metal-insulator-metal stack (amorphous HfO2, TaN(001) electrodes), Ta atom (bonded to 4 N at 2.14 to 2.27 Å; 0.3 Å outside the electrode's outer plane) in a stack / LAK ΔSCF on r2SCAN geometries (remark: atoms' shifts narrowly missed their lab check; one small model of the interface) / ΔEB(Ta 4f) relative to TaF5 vapor (solid referred to the Fermi level, vapor to the vacuum level) -12.15 eV / Ta 4f core-level shift relative to the mean binding energy inside the electrode -0.49 eV